monoclinic La3Al4Ge2 (space group C2/m, No. 12), (010) slab, 6.5 Å thin film; HISS+SOC (remark: doubtful: it includes the strain energy of another functional's geometry); surface energy per unit area 1.24 J/m^2
trigonal CoCu3Al6 (space group P3m1, No. 156), (11-20) slab, 6.1 Å thin film; r²SCAN; surface energy per unit area 1.49 J/m^2
PtAuCuIn (space group I-4m2); PET-OMat-S (machine-learned potential); elastic stiffness c44 33.25 GPa; isotropic Poisson ratio (VRH) 0.400; longitudinal sound velocity vl (polycrystalline) 3.561 km s⁻¹; transverse sound velocity vt of the polycrystalline aggregate 1.454 km s⁻¹; θD from elastic constants 192.4 K
monoclinic Cs3RbCu2P2 (space group Pm, No. 6); r²SCAN; cell parameter a 6.349 Å; cell length b 6.251 Å; unit-cell parameter c 6.963 Å
tetragonal Pt4Pd5Ge4 (space group I4/m, No. 87), (101) slab, 3.7 Å thin film; HISS (remark: doubtful: it includes the strain energy of another functional's geometry); surface energy per unit area 1.49 J/m^2
ScMnAsO (space group P4/nmm), neutral Sc interstitial, 32-atom cell; r²SCAN; max. displacement of host atoms 1.425 Å
monoclinic LaBi3In4O12 (space group Pm, No. 6); PBEsol+D3 (remark: doubtful: it includes the strain energy of another functional's geometry); energy of mixing ΔE_mix (reference states: BiInO3 and LaInO3, both in space group Pnma) -3.282 meV per atom
L10 AuCu (space group P4/mmm, No. 123), (101) slab, 19.9 Å thin film; r²SCAN; work function φ 4.98 eV
YScN2 (space group C2/m), neutral N vacancy (next to 1 Sc and 5 Y), 32-atom cell, from the pure elements; SevenNet-l3i5+D3(BJ) (machine-learned potential); ΔEf 3.45 eV
tetragonal KLiS (space group P4/nmm, No. 129), (100) slab, 4.3 Å thin film; r²SCAN+rVV10; calculated electronic band gap 2.33 eV
monoclinic ScInTe3 (space group Cc, No. 9), As atom occupying a Te lattice site (As_Te) (next to 1 In and 2 Sc), 1-in-18 replacement; rev-vdW-DF2; substitution energy 1.27 eV
ZrSn3S5Te3 (space group P3m1); r²SCAN+SOC; density of electronic states g(E) within roughly 0.4 eV on either side of the Fermi level 0.210 states/eV per atom